First-principles data

## H-terminated Ge(100)-(2×1) (one H per dimer atom), etch step (*Ge)GeI3 → *GeI + GeI2(g) (GeI2 leaving; once the site has reacted with 2 HI), computational cell spanning 1.28 nm² in the surface plane
r²SCAN+rVV10 results
remark: may include the relief of strain in an etched pit
d(Ge–I) of the new bond in the product: 2.63 Å